DFT results

r2SCAN on HSE06 geometries predicts that Os on Al's site in wurtzite AlN in P63mc (charge -2, spin 3/2, about C3v symmetry, nucleus: Al with 4 N at 1.83 to 1.92 Å, 3.09 Å from the atom with the most spin, mean of 6 alike) has a ²⁷Al quadrupolar coupling constant of -6.48 MHz and a N↑ − N↓ in the atom's Voronoi cell of 0.032 electrons.
DD-PBE0 on HSE06 geometries predicts that Ir on Al's site in α-Al2O3 in R-3c (charge +1, spin 1/2, about C3 symmetry, nucleus: Al with 6 O at 1.81 to 2.07 Å, 2.72 Å from the atom with the most spin) has a ²⁷Al quadrupolar coupling constant of 7.45 MHz and a N↑ − N↓ in the atom's Voronoi cell of 0.000 electrons.